Calculated properties

perovskite-type CaTiO3 with 2 Ca replaced by K and 1 O removed, per 8 formula units, most stable configuration found, stress-free, Pm symmetry, pseudocubic setting (a ≤ b ≤ c) by r²SCAN+rVV10 (remark: not checked against measurements; the perovskite cell's tilts and polarity may come from its cation order) → average M–X–M angle between connected octahedra 160.0 °
perovskite cell of 8 CaTiO3 units with 1 of its calcium atoms replaced by lead, stress-free, space group Pm, pseudocubic axes a ≤ b ≤ c by DFT-LDA (remark: not checked against measurements; the perovskite cell's tilts and polarity may come from its cation order) → average M–X–M angle between connected octahedra 154.8 °, largest deviation of α, β or γ from 90° 0.9 °